Calculated properties

Mg<sub>3</sub>SeTe<sub>2</sub> [C222, #21] / r2SCAN / atomic volume 27.6 Å^3/atom
WHfN<sub>2</sub> [P-6, #174] / SevenNet-l3i5 (machine-learned potential) / lowest ω<sub>opt</sub>(Γ) (< 0 if imaginary) 67.69 1/cm
GaTlPAs [P3m1, #156], uniaxial strain ∥ [0001]: +2% / PBEsol / mean lateral strain ε<sub>lat</sub> -0.441 %
PbZr<sub>2</sub>SiO<sub>8</sub> [I-4m2, #119], uniaxial strain ∥ [001]: +2.4% / PBEsol / cell length a 6.716 Å / c 6.651 Å / calculated density 6.042 g/cm³ / mean nearest-neighbour distance 1.889 Å / shortest bond length from Si to its first coordination sphere 1.665 Å / longest center-to-vertex distance in the Si coordination polyhedron 1.665 Å